rev-vdW-DF2 run on W on B's site in free-standing monolayer h-BN (remark: depends on the cell's size; not checked against measurements) finished: formation energy of the neutral defect with respect to body-centered cubic tungsten and α-boron = 7.97 eV
r2SCAN+rVV10 run on substrate-free 1L 2H-MoS₂ with one Bi adatom (remark: not checked against measurements) finished: neutral defect formation energy relative to bulk Bi = 2.22 eV
rev-vdW-DF2 run on P_S adjacent to V_S in the same S plane, free-standing 2H-WS₂ single layer (remark: not checked against measurements) finished: formation energy when neutral (from black P and α-S) = 4.90 eV
rev-vdW-DF2 run on CH3 on Se's site in free-standing monolayer 2H-WSe2 (remark: the same atoms are lower as another defect; a lower bound, as the guest's own compounds aren't counted; not checked against measurements) finished: formation energy of the neutral defect under W-rich conditions, with C from graphite and H from H₂ gas = 2.34 eV, formation energy of the neutral defect under Se-rich conditions, with C from graphite and H from H₂ gas = 3.08 eV
rev-vdW-DF2 run on Cr atom at an interstitial site inside a suspended 2H-MoTe₂ monolayer (remark: its spin or shape changed in this method; not checked against measurements) finished: formation enthalpy of the neutral defect with respect to bcc Cr = 1.58 eV